Computed values

When the reaction GeH4(g) → GeH3* + H* (dissociative adsorption) at the two atoms of one dimer (bare Si and bare Si) on clean Si(001)-2×1 (4-dimer supercell) (surface supercell of 1.18 nm²) is calculated with r²SCAN+rVV10, the zero-point vibrational energy (ZPVE) correction to the barrier height, measured from the adsorbed state is -0.03 eV, the zero-point correction to E_TS, with the separated reactants as the zero of energy is 0.00 eV, the ΔZPE_ads before reaction is 0.03 eV and the zero-point vibrational contribution to the energy of reaction, with the separated reactants as the zero of energy and the product as the final state is 0.05 eV. We ran transition-state theory on rev-vdW-DF2//r²SCAN+rVV10 on the reaction Hf(NMe2)4 → Hf(NMe2)3* + NMe2* (Hf(NMe2)4 = tetrakis(dimethylamido)hafnium) at a full inhibitor layer of benzaldehyde (bound by benzaldehyde → C7H5O* + ½ H2; 2.5 per nm²) on Ru(0001) (clean surface) (1.57 nm² surface unit cell, gas-phase pressure of 10 Pa) (remark: not checked against measurements; an unconfirmed saddle; the inhibitors move aside, over an unknown barrier; with estimated vibrations) and found that its log10 of the rate constant from the adsorbed state in s⁻¹ at 250 °C is -11.3. When O on N's site in wurtzite AlN in P63mc (charge 0, spin 1/2, about Cs symmetry, nucleus: Al with 3 N at 1.88 to 1.94 Å and 1 O at 2.03 Å, with the most spin, mean of 2 alike) is calculated with HSE06 (remark: this charge is never the stable one), the ²⁷Al C_Q is 9.49 MHz, the η is 0.17, the spin density integrated over the atom's Voronoi cell is 0.199 electrons, the s-orbital spin population in the atom's PAW sphere is 0.021 electrons, the p-orbital spin population in the atom's PAW sphere is 0.036 electrons and the d contribution to the site's PAW-sphere spin magnetisation is 0.012 electrons. When an isolated [111] wire in vacuum, 1.73 nm in diameter, of cubic Nb in Im-3m, No. 229 (37 atoms per unit cell, T = 300 K, transport along the wire axis) is calculated with r2SCAN (remark: not checked against measurements; magnetic here, unlike the bulk, perhaps spuriously; functionals differ widely on its moments; its moments gain little, and may vanish with more k-points; another spin state competes; the k-mesh may miscount a channel), the conductance in the ballistic limit (Fermi energy shifted by -0.2 eV) is 26.8 G₀, the conductance in the ballistic limit (Fermi energy shifted by -0.1 eV) is 26.1 G₀, the conductance in the ballistic limit (Fermi energy shifted by +0.1 eV) is 26.5 G₀ and the conductance in the ballistic limit (Fermi energy shifted by +0.2 eV) is 23.9 G₀. When perovskite (SrTiO₃)_4 containing 1 substitutional Zr at Ti positions ((001) epilayer with +2% biaxial strain, sp. gr. P1) is calculated with PBEsol (remark: not checked against measurements; for one orientation of the dopants), the wavenumber of the lowest-lying optic mode at the Brillouin-zone centre (20-atom cell, no LO–TO splitting) is 57 cm^-1 and the highest zone-centre optical phonon frequency in the 20-atom cell without LO-TO splitting is 805 cm^-1. We ran HSE06 on a single vacancy (VGe) in diamond-cubic Ge (ground-state configuration in each charge state) (remark: the spin is unsure) and found that its lowest of the three principal elastic dipole components, charge -2, Fermi level pinned to the VBM (positive = lattice dilation) is -10.7 eV, its middle eigenvalue of the elastic dipole tensor, charge state -2, E_F at the valence band maximum (positive for lattice expansion) is -10.7 eV and its largest principal value of the elastic dipole tensor in charge state -2 with the Fermi level at the VBM (positive for lattice expansion) is -3.4 eV. When gaseous Mo(CO)5(N2) (name: pentacarbonyl(dinitrogen)molybdenum) is calculated with ωB97M-V//ωB97X-D3(BJ), the energy of the relaxed cation relative to the cation at the neutral geometry is -0.31 eV and the adiabatic minus vertical energy of the anion (relaxed anion is a loose complex of fragments) is -0.73 eV. We ran r2SCAN on a Ga atom (bonded to 4 O; 3.96 Å from the defect) at an O vacancy (charge 0; the missing O was bonded to 1 In, 1 Ga and 2 Zn; nearest metals In at 1.5 Å, Ga at 1.8 Å, Zn at 2.2 Å, Zn at 2.7 Å and Ga at 3.5 Å) in amorphous InGaZnO4 (cooled at 3 K/ps) (remark: not checked against measurements; a learned potential made the glass; includes a lasting rearrangement of the glass; with the core hole its sign may differ) and found that its initial-state Ga 1s core-level binding energy shift relative to the Ga average in the defect-free film is 0.18 eV and its ΔE_B(Ga 1s, initial state) with respect to the same site in the defect-free cell is 0.10 eV. When antipolar o-Hf₀.₅Zr₀.₅O₂ (Pbca) containing 6.25% Y and 3.12% Ge on a cation basis plus compensating V_O on 1.56% of the O sublattice (stress-free, Zr₁₅Hf₁₄Y₂GeO₆₃ SQS supercell, one configuration) is calculated with PBEsol (remark: not checked against measurements), the energy difference from the polar Pca2_1 phase, E − E(Pca2_1) is -7.9 meV per formula unit. We ran ωB97M-V//ωB97X-D3(BJ) on gas-phase cleavage of the parent ion CF₃Br⁺ into the fragment ion CF₂Br⁺ and atomic F (remark: not checked against measurements; a structure keeps a stray imaginary mode) and found that its D(0 K) is 2.28 eV. When the gas-phase reaction Zr(SMe)4 → Zr(SMe)3 + SMe is calculated with a collision-limit estimate on ωB97M(2)//PBE0-D3(BJ) (remark: not checked against measurements), the upper bound on log10(k∞/s⁻¹) at 200 °C is -21.1, the upper bound on log10(k∞/s⁻¹) at 300 °C is -14.1 and the upper bound on log10(k∞/s⁻¹) at 400 °C is -9.2. When a C atom occupying a N lattice site (CN) in beta-Si₃N₄ (net charge 0, electron spin 1/2, host N site with 3 bonds to Si averaging 1.73 Å, symmetry close to C_3h) is calculated with HSE06, the total net spin on carbon atoms is 0.73 electrons, the total net spin on nitrogen atoms is 0.21 electrons and the total net spin on silicon atoms is 0.06 electrons. When SiOC(CH₃)(CHC(CH₃)(O)) on Ir(111) is calculated with optB88-vdW//rev-vdW-DF2 (remark: the same calculation in rev-vdW-DF2 missed its lab check), the formation energy (gas-phase reference states: CH₄, H₂O, SiH₄, H₂) is 2.32 eV. When a Si vacancy close to the SiO₂/strained Si₀.₇₅Ge₀.₂₅(001) interface (in-plane lattice constant of Si) (8.9 Å from interface 2 on the Si₀.₇₅Ge₀.₂₅ side, at a site with 1 Ge and 3 Si nearest neighbours) is calculated with HSE06 (remark: one site in one model; one charge is only metastable; not converged with the cell's size; this method missed its lab check), the E_t − E_v (+1/0), a-SiO₂ is 4.31 eV and the E_C − E_t (+1/0, a-SiO₂) is 3.16 eV. We ran harmonic transition-state theory on RPBE//rev-vdW-DF2 on the reaction TiHCpCl2* + H* → TiCpCl2* + H2* on Al-terminated Al3Ti(110) (remark: no saddle, and the path may rise further) and found that its log10 of the site-normalized forward rate constant in s⁻¹ at unit coverages, 200 °C is 5.1, its log10 of the site-normalized forward rate constant in s⁻¹ at unit coverages, 300 °C is 6.4, its log10 of the site-normalized forward rate constant in s⁻¹ at unit coverages, 400 °C is 7.3 and its lg(k_rev/s⁻¹) at 300 °C, site-normalised, unit coverages is 3.3. We ran r²SCAN+rVV10 on Hf₀.₅Zr₀.₅O₂ in the tetragonal P42/nmc phase with 12.5% titanium substitution on the cation sublattice (in-plane cell vectors of the polar phase's (001) plane scaled by 0% biaxial strain, own orientation of lowest energy, one special quasi-random Hf₁₄Zr₁₄Ti₄O₆₄ cell) (remark: not checked against measurements; the tetragonal cell is distorted, and is tetragonal only on average) and found that its calculated E_gap (counting any defect levels) is 3.72 eV. When a P atom (in Cl2P; bonded to 2 Cl, and to O of the surface) of reacted PCl3 (split into Cl2P (on O) and HCl (with H from the slab, with no bond to the surface)) on hydroxyl-covered (0001) face of alpha-Al₂O₃ bearing 15.3 bridged OH groups per square nanometre (adsorbed at an areal density of 0.73/nm²) is calculated with HSE06 ΔSCF on r²SCAN+rVV10 geometries (remark: not checked against measurements; other products may be lower), the ΔBE(P 2p3/2) vs. gas-phase PCl₃ (reference P bonded to 3 Cl) is -2.65 eV. When an O atom (neighbours Zn at 1.95 Å (which has 4 O), In at 2.02 Å (5 O), In at 2.04 Å (4 O); 2.39 Å from the defect) at an O vacancy (charge +2; the missing O was bonded to 3 In and 1 Zn; nearest metals In at 2.3 Å, Zn at 2.5 Å, In at 2.7 Å, In at 3.2 Å and In at 3.3 Å) in amorphous ternary oxide containing indium and zinc in a mole ratio of 1 to 2 is calculated with r2SCAN (remark: such values missed their lab check; a learned potential made the glass), the C_Q(¹⁷O) is 5.50 MHz and the quadrupole asymmetry parameter η is 0.44. When the reaction CuI* → Cu* + I* on Al-terminated θ-CuAl2(001) is calculated with harmonic transition-state theory on rev-vdW-DF2 (remark: this method missed its lab check on barriers; the saddle has no imaginary mode on a rigid slab; the surface itself rearranges), the base-10 logarithm of the forward reaction rate constant in s⁻¹ at 200 °C is 8.7, the base-10 logarithm of the forward reaction rate constant in s⁻¹ at 300 °C is 9.3, the base-10 logarithm of the forward reaction rate constant in s⁻¹ at 400 °C is 9.7 and the log10 γ at 300 °C, γ = reaction probability per gas-surface collision is 0.0. When an Ir interstitial (Irᵢ) in α-quartz SiO₂ (spin-polarized, total moment 0 μB at charge state -1 and 1 μB at charge state -2, not the lowest-energy structure but a metastable one at charge state -2) is calculated with HSE06, the (-2/-1) defect level above the top of the valence band is 7.79 eV and the (-2/-1) defect level below the bottom of the conduction band is 0.04 eV. We ran HSE06 on a Ni atom occupying a C lattice site (NiC) in 4H-SiC (Wyckoff 2a site, 4-fold coordinated by Si, mean neighbour distance 1.89 Å) (remark: a charge may not be stable; this method missed its lab check) and found that its q_min (lowest stable charge state) is -2 e. When a slab model of the orthorhombic Pca21 Hf₀.₅Zr₀.₅O₂ (001) surface (free-standing, 8 cation layers) (polar c axis, alternating Hf and Zr planes, 2 H₂O adsorbed on each surface per 26 Å² cell, surfaces labeled by the as-cut polarization) is calculated with one-shot HSE06 on r²SCAN+rVV10 orbitals and geometries (remark: not checked against measurements), the total energy of the corresponding bulk phase relative to the bulk m-phase (P21/c) is 66.7 meV per cation. We ran HSE06 on r²SCAN+rVV10 geometries on CaTiO₃ crystallized in a perovskite lattice (P21/m phase under (001) epitaxial strain to match LaNiO₃) (remark: not checked against measurements) and found that its calculated E_gap is 3.97 eV. We ran ωB97M-V//ωB97X-D3(BJ) on gaseous ZrCl(OMe)2⁻ (anion of: chlorodimethoxozirconium) and found that its ground-state spin multiplicity (2S + 1) is 1. When a Fe interstitial (Feᵢ) in wurtzite GaN (charge +1, spin 3/2, about C3v symmetry, nucleus: Ga with 4 N at 1.92 to 2.01 Å and 1 Fe at 2.53 Å, 2.53 Å from the atom with the most spin, mean of 3 alike) is calculated with HSE06 (remark: the isotropic part lacks core polarization), the smallest-magnitude principal value of the ⁶⁹Ga hyperfine tensor is -1.99 MHz, the ⁶⁹Ga A-tensor eigenvalue of intermediate magnitude is -2.65 MHz and the principal value of A(⁶⁹Ga) with the greatest magnitude is -4.18 MHz. We ran CCSD(T)//ωB97X-D3(BJ) on the dipolar dissociation (DD) channel e⁻ + AlHBr₂ → Br⁻ + [AlHBr]⁺ + e⁻ (gas phase) (remark: not checked against measurements) and found that its minimum energy thermochemically required for the reaction at 0 K is 8.35 eV. We ran PBE0-D3(BJ)//ωB97X-D3(BJ) on the gas-phase oxidative addition Mo(CH2CHCH2)Cp(CO) + SiH2Cl2 → MoH(CH2CHCH2)(SiHCl2)Cp(CO) (remark: the same calculation in ωB97M-V missed its lab check on transition metals' reaction enthalpies) and found that its ΔH_r(T = 298 K) is -166.4 kJ mol⁻¹. When a free-standing 0.88 nm thick (100) film of CoSi in P213 (16 atomic layers, both faces Co/Si-terminated and cut 0.87 Å above the next Co/Si layer) is calculated with RPBE on rescaled r²SCAN geometries (remark: not checked against measurements), the energy ΔE above the bulk crystalline phase (T = 0 K) is 0.275 eV atom⁻¹ and the excess energy per unit nominal surface area at 0 K is 1.77 J/m2. When tetragonal (P42/nmc) HfO2 with Sc on 6.25% of the cation sites and compensating vacancies on 1.56% of the O sites (clamped to the polar phase's (111) plane at 0% biaxial strain, in its own lowest orientation, one quasi-random Hf30Sc2O63 cell) is calculated with LDA (remark: not checked against measurements; the tetragonal cell is distorted, and is tetragonal only on average), the ⟨ε_∞⟩ is 5.12. We ran optB88-vdW//rev-vdW-DF2 on the (1 1 1) face of orthorhombic NiSi in Pnma, No. 62 (outer planes as cut: Si/Ni/Ni/Si at depths of 0.0/0.7/1.0/1.7 Å, axes: 5.2 × 3.4 × 5.6 Å) (remark: not checked against measurements; the surface reconstructs far from this termination) and found that its E_surf is 1.85 J/m2. When the gas-phase dissociative electron attachment e⁻ + ZrOF → ZrO + F⁻ is calculated with B2GP-PLYP-D3(BJ)//ωB97X-D3(BJ) (remark: not checked against measurements; a ground state's spin is unsure), the minimum energy thermochemically required for the reaction at 0 K is 2.95 eV. When an O atom (bonded to 3 Ga; 3.75 Å from the defect) at interstitial H (charge -1; as a hydroxyl; nearest metals Ga at 2.5 Å, Ga at 2.5 Å, Ga at 2.6 Å, Ga at 2.7 Å and Ga at 2.7 Å) in Ga₂O₃ (amorphous) is calculated with HSE06 on r²SCAN geometries (remark: such values missed their lab check; a learned potential made the glass; metals trap two of the electrons, and in HSE06 such forms are almost never as stable as charge +1; includes a lasting rearrangement of the glass), the C_Q(¹⁷O) is 6.19 MHz.